Simulation summary

Crystal  System  Method  Result
reactant complex of the gas-phase protolysis MoH2Cp2 + HCl → MoH2CpCl + CpH  total electron spin 0  ωB97X-D3(BJ)  H-C bond distance (bond that forms during the reaction) 2.73 Å; H-C MBO (bond formed on reaction) 0.00
transition state of the gas-phase protolysis Pt(MeCp)(CH3)3 + HCOOH → Pt(HCOO)(CH3)3 + MeCpH  singlet path; MeCpH: 1-methylcyclopentadiene  ωB97X-D3(BJ)  H···C separation in the nascent bond 1.43 Å; Mayer bond index for the forming H-C bond 0.46
transition state of the gas-phase protolysis Pt(MeCp)(CH3)3 + N2H4 → Pt(NH2NH)(CH3)3 + MeCpH  singlet path; MeCpH: 1-methylcyclopentadiene  ωB97X-D3(BJ)  H···C separation in the nascent bond 1.18 Å; Mayer bond index for the forming H-C bond 0.74
transition state of the gas-phase reaction HfCp2Cl2 + SiH3NHSiH3 → Hf(N(SiH3)2)CpCl2 + CpH  singlet path; second reactant: a molecular model of an imide bridge; surface modeled: silicon nitride  ωB97X-D3(BJ)  H···C separation in the nascent bond 1.33 Å; Mayer bond index for the forming H-C bond 0.57
transition state of the gas-phase protolysis CoCp2 + HCOOH → Co(HCOO)Cp + CpH  doublet pathway  ωB97X-D3(BJ)  H···C separation in the nascent bond 1.42 Å; Mayer bond index for the forming H-C bond 0.46
gas-phase reaction Mo(MeCp)(CO)2(NO) + Si(OH)(NH2)3 → Mo(OSi(NH2)3)(CO)2(NO) + MeCpH  second reactant: a molecular model of a silanol on nitride; surface modeled: silicon nitride; MeCpH: 1-methylcyclopentadiene  ωB97X-D3(BJ)  interatomic distance R(H-C) of the newly created bond in the second product 1.11 Å; H–C Mayer bond order in the second product (new bond) 0.92
transition state of the gas-phase reaction CoCp(CO)2 + Si(OH)4 → Co(OSi(OH)3)(CO)2 + CpH  singlet path; second reactant: a molecular model of a silanol, in a model with no Si-H; surface modeled: silica  ωB97X-D3(BJ)  H···C separation in the nascent bond 1.31 Å; Mayer bond index for the forming H-C bond 0.55
transition state for the gas-phase protolysis reaction Al(CH3)3 + HCOOH → Al(HCOO)(CH3)2 + CH4  via the spin-singlet route  ωB97X-D3(BJ)  H···C separation in the nascent bond 1.49 Å; Mayer bond index for the forming H-C bond 0.38
gas-phase silylation Pt(MeCp)(CH3)3 + SiH4 → Pt(SiH3)(CH3)3 + MeCpH  MeCpH: 1-methylcyclopentadiene  ωB97X-D3(BJ)  interatomic distance R(H-C) of the newly created bond in the second product 1.11 Å; H–C Mayer bond order in the second product (new bond) 0.92
entrance-channel complex of the gas-phase AlH(CH3)2 + HCOOH → AlH(HCOO)(CH3) + CH4 protolysis  total electron spin 0  ωB97X-D3(BJ)  H-C bond distance (bond that forms during the reaction) 1.95 Å; H-C MBO (bond formed on reaction) 0.13
the transition state of the gas-phase protolysis Pt(CH2CHCH2)2 + HCl → Pt(CH2CHCH2)Cl + CH3CHCH2  singlet path  ωB97X-D3(BJ)  H···C separation in the nascent bond 1.34 Å; Mayer bond index for the forming H-C bond 0.47
the reactant complex of the gas-phase reaction HfCpCl3 + SiH3NHSiH3 → Hf(N(SiH3)2)Cl3 + CpH  singlet; second reactant: a molecular model of an imide bridge; surface modeled: silicon nitride  ωB97X-D3(BJ)  H-C bond distance (bond that forms during the reaction) 3.23 Å; H-C MBO (bond formed on reaction) 0.00
product complex for the gas-phase protonolysis reaction Ni(CH2CHCH2)2 + CH3OH → Ni(CH2CHCH2)(CH3O) + CH3CHCH2  total electron spin 0  ωB97X-D3(BJ)  H-C bond distance (bond that forms during the reaction) 1.10 Å; H-C MBO (bond formed on reaction) 0.95
the reactant complex of the gas-phase reaction Hf(N(CH3)2)3Cp + Si(OH)(NH2)3 → Hf(OSi(NH2)3)(N(CH3)2)3 + CpH  singlet; second reactant: a molecular model of a silanol on nitride; surface modeled: silicon nitride  ωB97X-D3(BJ)  H-C bond distance (bond that forms during the reaction) 3.03 Å; H-C MBO (bond formed on reaction) 0.00
the transition state of the gas-phase silylation Ir(MeCp)(cod) + SiH4 → Ir(SiH3)(cod) + MeCpH  singlet path, step 2 of 2; MeCpH: 1-methylcyclopentadiene, cod: 1,5-cyclooctadiene  ωB97X-D3(BJ)  H-C bond distance (bond that forms during the reaction) 1.52 Å; H-C MBO (bond formed on reaction) 0.41
transition state of the gas-phase protolysis Ir(MeCp)(chd) + HCl → Ir(chd)Cl + MeCpH  singlet path; MeCpH: 1-methylcyclopentadiene, chd: 1,3-cyclohexadiene  ωB97X-D3(BJ)  H···C separation in the nascent bond 1.17 Å; Mayer bond index for the forming H-C bond 0.73
activated complex in the gas-phase conversion of Al(CH3)3 and SiF(OH)(OSiH3)2 into Al(OSiF(OSiH3)2)(CH3)2 and CH4  singlet path; second reactant: a molecular model of a silanol beside a fluoride; surface modeled: silica  ωB97X-D3(BJ)  H···C separation in the nascent bond 1.55 Å; Mayer bond index for the forming H-C bond 0.35
the transition state of the gas-phase protolysis CoCp(CO)2 + N2H4 → Co(NH2NH)(CO)2 + CpH  singlet path  ωB97X-D3(BJ)  H···C separation in the nascent bond 1.46 Å; Mayer bond index for the forming H-C bond 0.51
TS of the addition reaction WO2Cl2(g) + CH4(g) → W(CH3O)(OH)Cl2(g)  via the spin-singlet route  ωB97X-D3(BJ)  distance between the H and C atoms of the bond being broken 1.74 Å; Mayer bond order of the breaking H–C bond 0.25; H···O separation in the nascent bond 1.03 Å; Mayer bond index for the forming H-O bond 0.78; C···O separation in the nascent bond 1.90 Å; Mayer bond index for the forming C-O bond 0.49
product complex of the gas-phase protolysis Pt(MeCp)(CH3)3 + HCl → Pt(CH3)3Cl + MeCpH  singlet; MeCpH: 1-methylcyclopentadiene  ωB97X-D3(BJ)  H-C bond distance (bond that forms during the reaction) 1.10 Å; H-C MBO (bond formed on reaction) 0.91
TS(Pt(CH2CHCH2)2 + SiH4 → Pt(CH2CHCH2)(SiH3) + CH3CHCH2, gas-phase silylation)  via the spin-singlet route  ωB97X-D3(BJ)  H···C separation in the nascent bond 1.56 Å; Mayer bond index for the forming H-C bond 0.29
the gas-phase reaction C6H5NH2 + Si(CH3)(OSiH3)3 → CH4 + Si(OSiH3)3(NHC6H5)  second reactant: a molecular model of a methyl; surface modeled: a low-k organosilicate  ωB97X-D3(BJ)  r(H–C) for the bond formed in the first product 1.10 Å; Mayer bond order between the newly bonded H and C atoms in the first product 1.00; interatomic distance R(Si-N) of the newly created bond in the second product 1.71 Å; Si–N Mayer bond order in the second product (new bond) 1.18; Hirshfeld charge of the reaction-site Si atom in the second product 0.59 e
transition state of the gas-phase protolysis CoCp(CO)2 + HCl → CoCl(CO)2 + CpH  via the spin-singlet route  ωB97X-D3(BJ)  H···C separation in the nascent bond 1.26 Å; Mayer bond index for the forming H-C bond 0.58
transition state of the gas-phase protolysis Pt(MeCp)(CH3)3 + HI → Pt(MeCp)(CH3)2I + CH4  singlet PES, step 1/2  ωB97X-D3(BJ)  H-C bond distance (bond that forms during the reaction) 1.40 Å; H-C MBO (bond formed on reaction) 0.39
transition state of the gas-phase protolysis CoCp(CO)2 + CH3OH → Co(CH3O)(CO)2 + CpH  via the spin-singlet route  ωB97X-D3(BJ)  H···C separation in the nascent bond 1.25 Å; Mayer bond index for the forming H-C bond 0.64
transition state of the gas-phase protolysis Ru(EtCp)2 + CH3OH → Ru(CH3O)(EtCp) + EtCpH  singlet path; EtCpH: 1-ethylcyclopentadiene  ωB97X-D3(BJ)  H···C separation in the nascent bond 1.27 Å; Mayer bond index for the forming H-C bond 0.62
gas-phase protolysis MoCp(CO)2(NO) + CH3OH → Mo(CH3O)(CO)2(NO) + CpH  -  ωB97X-D3(BJ)  interatomic distance R(H-C) of the newly created bond in the second product 1.11 Å; H–C Mayer bond order in the second product (new bond) 0.92
the transition state of the gas-phase protolysis Al(CH3)2Cl + N2H4 → Al(NH2NH)(CH3)Cl + CH4  singlet path  ωB97X-D3(BJ)  H···C separation in the nascent bond 1.42 Å; Mayer bond index for the forming H-C bond 0.45
transition state for the gas-phase protolysis reaction Ir(CH2CHCH2)(CO)3 + HCOOH → Ir(HCOO)(CO)3 + CH3CHCH2  via the spin-singlet route  ωB97X-D3(BJ)  H···C separation in the nascent bond 1.29 Å; Mayer bond index for the forming H-C bond 0.59
the transition state of the gas-phase protolysis SiCl(CH3)3 + HCOOH → SiCl(CH3)2(OCHO) + CH4  singlet path  ωB97X-D3(BJ)  H···C separation in the nascent bond 1.32 Å; Mayer bond index for the forming H-C bond 0.47
transition state of the gas-phase protolysis RhCp(CO)2 + HCOOH → Rh(HCOO)(CO)2 + CpH  via the spin-singlet route  ωB97X-D3(BJ)  H···C separation in the nascent bond 1.42 Å; Mayer bond index for the forming H-C bond 0.45
the transition state of the gas-phase protolysis Rh(CH2CHCH2)(CO)2 + HCOOH → Rh(HCOO)(CO)2 + CH3CHCH2  singlet path  ωB97X-D3(BJ)  H···C separation in the nascent bond 1.44 Å; Mayer bond index for the forming H-C bond 0.48